crystal & space group & method & remark & result \\
\hline
double perovskite Br6Cs2LuNa & - & WC & doubtful & hole effective mass mh* harmonically averaged over directions 1.429 m_e \\
CdCsP & P-6m2 & DFT (PBEsol) & doubtful: the gap is so narrow that the bands may be inverted & hole effective mass mh* harmonically averaged over directions 0.187 m_e \\
ordered Cs0.5Rb0.5GaS2 & C2 & DFT (PBEsol) & - & hole effective mass mh* harmonically averaged over directions 1.760 m_e; Hill shear modulus 7.61 GPa; Hill-averaged Young's modulus 19.67 GPa; highest Γ-point phonon frequency of the simulation cell 383.6 cm-1; Poisson's ratio from the Hill-averaged bulk and shear moduli 0.292; polycrystalline longitudinal sound velocity 2.740 km/s \\
As2CaMgRb2 & P-4m2 & N12 & doubtful & hole effective mass mh* harmonically averaged over directions 1.635 m_e \\
AgAuBaTe2 & Cmme & r2SCAN meta-GGA & - & hole effective mass mh* harmonically averaged over directions 0.325 m_e \\
AsBeLi & P63mc & AM05 & - & hole effective mass mh* harmonically averaged over directions 0.227 m_e \\
Al5B2P2As5 & R3m & DFT (PBEsol) & - & hole effective mass mh* harmonically averaged over directions 0.290 m_e \\
ordered CsTa0.5Nb0.5O3 & Amm2 & DFT (PBEsol) & - & hole effective mass mh* harmonically averaged over directions 1.847 m_e \\
CuMn2InS4 & I-42m & PBEsol+SOC & - & hole effective mass mh* harmonically averaged over directions 1.734 m_e; maximum spin magnetic moment on a single atom 4.102 μB; largest single-atom μ_orb (magnitude) 0.003 μB \\
ordered Mg0.25Cd0.5Zn0.25S & Pm & AM05+U+SOC & - & hole effective mass mh* harmonically averaged over directions 0.536 m_e \\
Rb3Ag2AuCl6 & C2/m & r2SCAN meta-GGA & doubtful & hole effective mass mh* harmonically averaged over directions 3.681 m_e \\
AuO3Se & P-1 & BEEF-vdW & doubtful: it relaxed to a cell whose proportions differ from the given one's by over 8% & hole effective mass mh* harmonically averaged over directions 1.077 m_e \\